Lu2TaNbO8 [I-4] by DFT-PBEsol => calculated band gap Eg 3.81 eV